Calculated properties

* Si (Fd-3m), under a constant hydrostatic pressure of 4 GPa, in tension along [100], other stresses relaxed, stress and strain counted from the hydrostatic state: r²SCAN interatomic distance for the most elongated Si–Si neighbor pair under 0% tensile strain 2.326 Å, interatomic distance for the most elongated Si–Si neighbor pair under 1% tensile strain 2.329 Å, interatomic distance for the most elongated Si–Si neighbor pair under 2.5% tensile strain 2.335 Å, interatomic distance for the most elongated Si–Si neighbor pair under 5% tensile strain 2.345 Å, interatomic distance for the most elongated Si–Si neighbor pair under 7.5% tensile strain 2.356 Å, interatomic distance for the most elongated Si–Si neighbor pair under 10% tensile strain 2.369 Å